TiB2 in P6/mmm, Ge on B's site, rich limits set by the pure elements or spontaneous vacancies, ignoring other compounds
functional: RPBE on r2SCAN geometries
remark: not checked against measurements; may not be converged with the cell's size
Ge impurity formation energy in the Ti-rich limit, referenced to bulk Ge: 2.88 eV
Ge impurity formation energy in the B-rich limit, referenced to bulk Ge: 4.43 eV

A-La2O3, Ir_La defect
functional: r2SCAN with HSE06 band edges
remark: spin-orbit coupling matters here, and is left out; less sure for a partly filled d or f shell; r2SCAN misplaces the host's 4f levels; an unsure finite-size correction; the host's gap may be too narrow
E(2-/4-) - E_VBM: 4.05 eV
E_CBM - E(2-/4-): 1.23 eV

unsupported (0001) nanosheet of 6 cation layers taken from the wurtzite polymorph of ZnO (P6_3mc), 2×2 surface unit cell, area 36 Å², 4 Cl⁻ added to the positively charged face and an equal number of H⁺ to the negatively charged face
functional: LDA on r2SCAN+rVV10 geometries
remark: not checked against measurements; includes the effect of the field from its faces' net charge; the bare film is only metastable
E_ads per charge pair put on the faces of the bare film by taking up HCl (negative if favourable): -1.569 eV

monoclinic ZrO2 in P2_1/c, monoclinic, Hf_Zr–O_i center, charge +1, spin 1/2, about C1 symmetry, nucleus: Hf with 8 O at 2.04 to 2.81 Å, part of the defect, 2.81 Å from the atom with the most spin
functional: DFT-HSE06
remark: this charge is never the stable one; the isotropic part lacks core polarization
smallest-magnitude principal value of the ¹⁷⁷Hf hyperfine tensor: 2.67 MHz
¹⁷⁷Hf HFC principal value Aii (second largest in magnitude): 3.50 MHz
largest-magnitude principal value of the ¹⁷⁷Hf hyperfine tensor: 9.05 MHz

amorphous In-Ga-O with In:Ga = 1:5, O atom (bonded to 1 In and 2 Ga at 1.87 to 2.08 Å), undefected host, quenched structure no. 6
functional: LAK on r2SCAN geometries
remark: such values missed their lab check; a learned potential made the glass
¹⁷O QCC (C_Q): 4.38 MHz

V2AlC in P6_3/mmc, hexagonal, Ir_Al defect
functional: DFT-r2SCAN
remark: not checked against measurements
dissolution energy of Ir with elemental bulk Ir and Al as reference states: 0.03 eV

adsorbate-free GaSb(110), reaction In(CH3)3(g) → In(CH3)2* + CH3* (dissociative adsorption; In(CH3)2 goes to the Sb atom and CH3 to the Ga atom) at two bonded surface atoms (bare Ga and bare Sb), surface supercell of 1.58 nm²
functional: RPBE//r2SCAN+rVV10
remark: not checked against measurements
adsorption energy before reaction (negative if bound): 0.30 eV
E(product) − E(separated reactants): -0.36 eV

amorphous 10:1:1 indium-gallium-zinc oxide, O atom (bonded to 3 In; 3.91 Å from the defect) at an O vacancy holding one H (charge -1; as H on metal; the missing O was bonded to 3 In and 1 Ga; nearest metals In at 1.8 Å, Ga at 1.9 Å, In at 2.4 Å, In at 2.8 Å and In at 3.4 Å)
functional: LAK on r2SCAN geometries
remark: such values missed their lab check; a learned potential made the glass; it may ionize in a larger cell; metals trap two of the electrons, and in HSE06 such forms are almost never as stable as charge +1
¹⁷O QCC (C_Q): 4.89 MHz

Zn in P6_3/mmc, hexagonal, (11-20) face, cleavage plane between layers 1.30 Å apart, 15.7 Å slab, 1×1 surface cell, relaxed, one of its two surfaces, Zn site 0.86 Å under the top atom
functional: DFT-r2SCAN
remark: may depend on the slab's thickness
outward displacement from the ideal bulk position: 0.20 Å
in-plane shift Δr∥ from the bulk lattice site: 0.53 Å
Bader charge: 0.00 e
shortest Zn-Zn interatomic distance: 2.459 Å

amorphous In-Zn-O with In:Zn = 1:1, O atom (bonded to 3 In and 1 Zn; 3.11 Å from the defect) at an O vacancy holding one H (charge +1; as H on metal; the missing O was bonded to 3 In and 1 Zn; nearest metals Zn at 1.8 Å, In at 2.2 Å, In at 2.3 Å, In at 2.8 Å and In at 2.9 Å)
functional: LAK on r2SCAN geometries
remark: such values missed their lab check; a learned potential made the glass
¹⁷O QCC (C_Q): -2.81 MHz

rutile GeO2, Sb_Ge–v_Ge center, charge -2, spin 1/2, about C1 symmetry, nucleus: Ge with 6 O at 1.74 to 1.96 Å, 1.91 Å from the atom with the most spin
functional: r2SCAN on HSE06 geometries
CQ(⁷³Ge): 33.7 MHz
spin density integrated over the atom's Voronoi cell: -0.008 electrons

Ru(0001) covered by a quarter monolayer of hcp-hollow O in a (2×2) structure, band of the C-C stretch of CH bonded to two C and Pt (mixed with the bend of CH bonded to two C and Pt; C-C stretch of CH3 bonded to C; the 3rd highest in wavenumber of 3 such; one mode per cell) at the reacting site after the step Pt(MeCp)Me3 → Pt(MeCp)Me2* + Me*, simulation cell of 1.0 nm²
functional: r2SCAN+rVV10
remark: not checked against measurements; the product may have lower forms
per-cell infrared absorption intensity for light polarized normal to the surface: 1.1 km/mol

β-Si3N4(0001) with 6.0 × 10¹⁴ OH/cm² and 6.0 × 10¹⁴ NH/cm², etch step (*N)2(*NH)SiF + HF(g) + NH3(g) → (*N)(*NH)SiF2 + *NH + NH3(g) (HF breaking the Si-N back bond (to *N), with NH3 as the proton's relay), in-plane cell area of 1.50 nm²
functional: transition-state theory on rev-vdW-DF2//r2SCAN+rVV10
remark: r2SCAN+rVV10 missed its lab check on barriers; a proton is already shared or passed in the adsorbed state; the products lie above the transition state; the surface is metastable, as it has a lower form
log₁₀ of the surface reaction rate constant k (s⁻¹) from the adsorbed state at 25 °C: -5.3

Fe on Ga's site with added H near the interface of SiO2 on the polar faces of GaN, Ga-face GaN(0001)/SiO2, interface no. 1, 3.2 Å on the GaN side
functional: DFT-r2SCAN
remark: one site in one model; its depth differs with its charge; this method missed its lab check
r(N-H) at charge 0: 1.030 Å
harmonic-approximation N-H stretch wavenumber ν̃ at q = 0: 3316 cm⁻¹
anharmonic N–H stretching frequency, charge state 0: 3163 cm⁻¹
harmonic N–D stretching frequency, charge state 0: 2423 cm⁻¹
anharmonic ν(N-D), q = 0: 2341 cm⁻¹

(Pb + Ta)-doped rutile TiO2 (16-f.u. cell, Ti sites substituted with 1 Pb and 2 Ta), most stable ordering identified (P1), optimized at zero stress, undistorted rutile axes labeled so that a ≤ b
functional: DFT (LDA)
remark: not checked against measurements; the rutile cell can't hold a distortion that may lower it; the cell is polar, so this may be a frozen ferroelectric's response; undoped rutile TiO2 comes out much too soft; includes local shifts around the defects
ionic polarization calculated from formal charges: 4.6 μC cm⁻²

*Al(CH3)Cl → *Al(CH3) + *Cl on NiAl(100) (Al-terminated)
functional: harmonic transition-state theory on r2SCAN+rVV10//rev-vdW-DF2
remark: the same calculation in rev-vdW-DF2 missed its lab check on barriers
200 °C forward rate constant, log10(k/s⁻¹): 11.3
300 °C forward rate constant, log10(k/s⁻¹): 11.6
400 °C forward rate constant, log10(k/s⁻¹): 11.8
log10 of the site-normalized backward rate constant in s⁻¹ at unit coverages, 300 °C: 5.9

amorphous In-Ga-Zn oxide (In:Ga:Zn = 1:2:1), O atom (neighbours Ga at 1.95 Å (which has 4 O), Zn at 2.07 Å (3 O), Zn at 2.09 Å (5 O), In at 2.11 Å (4 O); 2.42 Å from the defect) at an O vacancy (charge 0; the missing O was bonded to 1 In, 1 Ga and 1 Zn; nearest metals Ga at 1.6 Å, Zn at 1.8 Å, In at 2.5 Å, Zn at 3.2 Å and Ga at 3.3 Å), 1 eV broadening, energy scale calibrated to ZnO's measured peak
functional: r2SCAN with a full core hole
remark: not checked against measurements; a learned potential made the glass
X-ray absorption cross-section σ at O K-edge peak 1 of 3: 0.39 Mb
O K-edge XAS peak cross-section (peak 2 of 3): 1.41 Mb
σ_peak (O K-edge XAS, peak 3 of 3): 0.54 Mb

amorphous In-Ga-Zn oxide (In:Ga:Zn = 1:3:6), O atom (bonded to 1 In, 2 Ga and 1 Zn; 2.99 Å from the defect) at an O vacancy holding two H (charge 0; as two H on metals; the missing O was bonded to 3 In and 1 Zn; nearest metals Zn at 2.3 Å, In at 2.3 Å, In at 2.4 Å, In at 2.5 Å and In at 3.0 Å)
functional: DFT-r2SCAN
remark: not checked against measurements; a learned potential made the glass; with the core hole its sign may differ
initial-state O 1s binding energy relative to the average for oxygen in the defect-free film: 0.65 eV
initial-state ΔBE(O 1s) vs. the same atom without the defect: 0.01 eV

rock salt ZnO with Se on 8.33% of the anion sites, variable-cell relaxation to zero stress, Zn48O44Se4 supercell
functional: DFT-PBEsol
remark: not checked against measurements
lattice parameter a: 4.422 Å

C vacancy (V_C) near the Al2O3/4H-SiC(0001) interface, in 4H-SiC, 4.0 Å from Si-face Al2O3/4H-SiC(0001) interface 1, site coordinated by 4 Si
functional: DFT-r2SCAN
remark: one site in one model; the same calculation in HSE06 missed its lab check
+2/+1 trap level above the valence band edge of 4H-SiC: 1.09 eV
+1/0 trap level above the valence band edge of 4H-SiC: 1.30 eV
0/-1 trap level above the valence band edge of 4H-SiC: 2.32 eV
-1/-2 trap level above the valence band edge of 4H-SiC: 2.38 eV

alpha-Al2O3, C_O–Ge_Al center, charge +1, spin 1, about C1 symmetry, nucleus: Al with 5 O at 1.79 to 1.99 Å and 1 C at 2.19 Å, 2.19 Å from the atom with the most spin
functional: DD-PBE0 on HSE06 geometries
spin density integrated over the atom's Voronoi cell: 0.065 electrons

monolayer WSe2 capped with amorphous HfO2, O atom (bonded to 3 Hf at 1.98 to 2.18 Å; 5.1 Å from the defect's centre; 3.3 Å into the amorphous HfO2 from the interface) at a Se vacancy with added 2 F (charge -1; spin moment 1 μB; 1.3 Å into the monolayer WSe2 from the interface) in a stack
functional: PBEsol ΔSCF on HSE06+D3(BJ) geometries
remark: atoms' shifts narrowly missed their lab check; one small model of the interface; the mean of any spin-split line
O 1s CLS vs. mean BE inside defect-free a-HfO2: -0.13 eV

Zn at the Σ11 (113)[1-10] symmetric tilt grain boundary in bcc Mo, one solute atom per 0.99 nm²
functional: DFT-r2SCAN
remark: this method missed its lab check
energy change on moving the solute from a substitutional site in bulk Mo to the most stable segregation site: -0.72 eV

polar orthorhombic (Pca21) HfO2 with Sc on 6.25% of the cation sites and compensating vacancies on 1.56% of the O sites, (001) film, equibiaxial strain +1%, one SQS realization (Hf30Sc2O63), lowest unconstrained path found for polarization switching in 32 f.u.
functional: DFT-r2SCAN
remark: not checked against measurements; the path passes a structure below both polar states
ferroelectric switching barrier: 34.1 meV per formula unit

gaseous NbH4F
functional: ωB97X-D3(BJ)
magnitude of the dipole moment: 0.87 D

gaseous SiMe2, name: dimethylsilicon
functional: binary-encounter-Bethe (BEB) theory on Hartree-Fock orbitals with an ωB97M-V threshold
remark: this method missed its lab check
total electron-impact ionization cross section at the peak: 9.86 Å²

a-Al2O3/a-InGa3Zn2O8 stack, O atom (bonded to 3 Al at 1.77 to 1.85 Å; 3.2 Å from the defect's centre; 3.5 Å into the amorphous Al2O3 from the interface) at an O vacancy (charge +2; 1.2 Å into the amorphous Al2O3 from the interface) in a stack
functional: DFT-HSE06
remark: one small model of the interface; includes a wider rearrangement of the stack; atoms move off their sites
ground-state O partial charge from intrinsic atomic orbitals: -0.89 e

MoC in P-6m2, hexagonal, vacancy-mediated migration of Zr, replacing molybdenum, with a molybdenum-site vacancy as its partner
functional: RPBE on r2SCAN geometries
remark: not checked against measurements
impurity–vacancy binding energy (positive if attractive): 0.48 eV

solid Fe(C10H14O2)(CO)3 (C10H14O2 has SMILES CC(=O)OC1=CCC(C)(C)C=C1), molecular solid, space group: P21/c, formula units per primitive cell: 4
functional: rev-vdW-DF2
remark: this method missed its lab check on differences between like compounds; this functional's sublimation energies depend on the pseudopotentials
static-lattice sublimation energy: 106.2 kJ/mol
ΔH_subl at 298 K (est., static energy less 2RT): 101.2 kJ/mol
E_coh (relative to isolated molecules at the in-crystal geometry): 108.4 kJ/mol
intramolecular energy change on going from the crystal conformation to the relaxed gas-phase conformation: -2.2 kJ/mol

one Br atom on free-standing graphene with a divacancy
functional: rev-vdW-DF2 on r2SCAN+rVV10 geometries
remark: r2SCAN+rVV10 missed the one such barrier measured; bonds of the sheet break open; partly strain, at r2SCAN+rVV10's lattice constant
ΔE from the free atom to the saddle point for through-sheet diffusion: 1.13 eV
saddle-point energy for passage through the sheet, referenced to ½ Br2: 2.37 eV
transmission transition-state energy referenced to the adsorbed atom on the undefected layer: 1.99 eV

OH-terminated SiO2(101) (α-cristobalite, single silanols, 4.9 OH nm⁻²), etch step (*O)SiF(CH3)2 + HF(g) + H2O(g) → *OH + H2O(g) + SiF2(CH3)2(g) (HF breaking the last Si-O back bond, with H2O as the proton's relay), in-plane cell area of 1.63 nm²
functional: r2SCAN+rVV10
zero-point energy correction to the barrier relative to the adsorbed reactant: -0.05 eV
zero-point energy correction to the TS energy with respect to the isolated reactants: 0.13 eV
zero-point energy correction to the co-adsorption energy of the two reactant molecules: 0.18 eV
ΔZPE of reaction (isolated reactants to isolated products): 0.05 eV

amorphous In-Zn-O with In:Zn = 1:3, Zn atom (bonded to 4 O; 3.45 Å from the defect) at an O vacancy holding one H (charge +1; as H on metal; the missing O was bonded to 4 Zn; nearest metals Zn at 1.9 Å, Zn at 2.0 Å, Zn at 2.1 Å, Zn at 2.7 Å and Zn at 3.4 Å)
functional: DFT-r2SCAN
remark: not checked against measurements; a learned potential made the glass; without the cell's charged background, about 0.2 eV higher per unit of positive charge; with the core hole its sign may differ
initial-state Zn 1s binding energy relative to the average for zinc in the defect-free film: -0.19 eV
initial-state ΔBE(Zn 1s) vs. the same atom without the defect: 0.20 eV